First-principles data

With DFT-r2SCAN, we obtain for BaNb₂V₂O₁₁ (R-3m) a density of 3.96 g/cm³, an energy above competing phases of -17 meV/atom and a cohesive energy of 6.35 eV/atom.
With DFT-r2SCAN, we obtain for Rb₂GeSe₃ (P-1) a density of 3.81 g/cm³ and a cohesive energy of 3.19 eV/atom.
Calculations on Co6C13O12S2 (Cc) with DFT-HSE06 yield a calculated least direct gap of 2.59 eV.
Calculations on Nb₇Rh₆ (10-14) (R-3m) with DFT-r2SCAN yield a surface energy of 2.45 J/m2.
Calculations on GdAuGa₂ (Cmcm) with DFT-r2SCAN yield a largest atomic moment of 7.11 μB, a magnetisation of 1.09 T, a size of the spin polarisation at Fermi level of 19 % and a lead of parallel spins over the best other order of 8 meV per magnetic atom.
With DFT-r2SCAN, we obtain for TiCo₄Be₃ (111) (P4/mmm) (no spin) a surface energy of 2.97 J/m2.
With DFT-r2SCAN, we obtain for VNi₄Zn₃ (P4/mmm) a density of 8.64 g/cm³, an energy above competing phases of 11 meV/atom, a cohesive energy of 3.69 eV/atom and a states at Fermi level of 0.52 per eV per atom.
With DFT-r2SCAN, we obtain for BaYCuS₃ (Cmcm) an electronic permittivity by r2SCAN of 6.03.
With DFT-r2SCAN, we obtain for Y₂AuZn₁₆ (R3m) a volume of 15.6 Å³/atom.
With r²SCAN+U+rVV10, we obtain for TiV₂O₄ (P-1) a shear modulus of 92 GPa and a Young's modulus of 233 GPa.
With DFT-r2SCAN, we obtain for NaCeS₂ (R-3m) a formation energy of -2.09 eV/atom.
With DFT-HSE06, we obtain for In₃AsSe₃ (Cm) a calculated least direct gap of 0.93 eV.
Calculations on neutral Va_Ni in MgNi (Pm-3m) with r²SCAN with the RPA's correction yield an energy of a vacancy of the most electronegative element with the RPA's correction of 0.53 eV.
With r²SCAN+rVV10, we obtain for In32SiP31 (P-43m) a magnetic moment of 0.00 μB/atom.
Calculations on FeBe8Si7As12P4 (P1) with DFT-r2SCAN (remark: the magnetic order is undecided) yield a magnetic moment of 0.12 μB/atom.
With DFT-r2SCAN, we obtain for FeNi5 (C2/m) a shear modulus of 99 GPa and a Young's modulus of 257 GPa.
Calculations on LaBiO₃ (11-20) (R3c) with DFT-r2SCAN yield a surface energy of 0.64 J/m2.
Calculations on Ba₄Ga₃Si (Pmm2) with DFT-r2SCAN yield a magnetic moment of 0.00 μB/atom.
Calculations on AcZnGa3 (I4mm) with r²SCAN+rVV10 yield a volume of 20.7 Å³/atom.
Calculations on In₅P₃Te₃ (132) (Pmm2) with r²SCAN+rVV10 yield a surface energy of 0.63 J/m2.
With r²SCAN+rVV10, we obtain for perovskite NaMgF₃ (101) (Pnma) a surface energy of 0.79 J/m2.
Calculations on Mg2Al2Te2S3 (P-3m1) with r²SCAN+rVV10 yield a formation energy of -1.16 eV/atom.
Calculations on PtSn₁₁O₂₄ (Pmmm) with DFT-r2SCAN yield a calculated band gap of 1.37 eV.
Calculations on B₄C (Cm) (gap: HSE06, wavelength: 589, thickness: 500) with r²SCAN with independent particles and HSE06's gap yield a spread of the onset of absorption between polarisations of 0.14 eV, an absorption coefficient at 589 nm of 0.00 per μm, a limiting solar efficiency of a film 500 nm thick of 0.0 %, an electronic permittivity by independent particles of 6.64 and a Abbe number of 27.4.
Calculations on Hf₃ZrC₄ (100) (Pm-3m) with DFT-r2SCAN yield a surface energy of 1.82 J/m2.
Calculations on InSiTe₃ (P-31m) (scheme: MBD-FI, parts: layers) with HSE06+MBD-FI (on r²SCAN+rVV10's structures) yield an exfoliation energy in HSE06+MBD-FI of 14.3 meV/Å².
With DFT-r2SCAN, we obtain for Fe₂Co₃Ga (P-3m1) a volume of 11.4 Å³/atom.
Calculations on Cdᵢ in delafossite CuAlO₂ (R-3m) with the study of a defect in DD-RSH-CAM (with r²SCAN's lattice and size correction) yield a defect's donor level by DD-RSH-CAM, below the conduction-band bottom of 1.46 eV and a defect's deepest level by DD-RSH-CAM, from the nearer band edge of 2.16 eV.
Calculations on Os2Al3 (I4/mmm) with DFT-r2SCAN yield a volume of 13.7 Å³/atom.
With DFT-r2SCAN, we obtain for the (110) surface of ZrNbTc2 (Fm-3m) an adsorption energy of F by r2SCAN of -2.13 eV.
With DFT-HSE06, we obtain for Sr4CaCl10 (Immm) a calculated band gap of 6.52 eV.
With DFT-r2SCAN, we obtain for Sc₁₆Al₄₇Si (110) (I4/mmm) a surface energy of 1.43 J/m2.